Simulation summary

DD-r2SCANH gives 4H-ZnS (P63mc) (+1% uniaxial strain along [0001]) (remark: doubtful: the result may owe much to the strain of another method's geometry) a calculated band gap of 3.7 eV. As measured, unstrained ZnS (4H, P63mc) has a band gap of 3.85 eV. hybrid DFT (HSE06) gives LaO2 (Immm) a calculated band gap of 4.6 eV. DD-PBE0 gives MgY2O4 (Cmce) a calculated band gap of 6.5 eV. HISS gives B4P2BiSb (P-4m2) a calculated band gap of 1.1 eV. hybrid DFT (HSE06) predicts that CdSnSe2 (P4/mmm) has a calculated band gap of 0.0 eV. hybrid DFT (HSE06) predicts that Mg5STe4 (Imm2) has a calculated band gap of 2.8 eV. HISS gives Cr2InGaO8 (Imm2) (remark: doubtful) a calculated band gap of 1.8 eV. hybrid DFT (HSE06) predicts that Ba2CuO2F (R-3m) (+2% biaxial strain in the (0001) plane, other dimensions held) has a calculated band gap of 3.8 eV.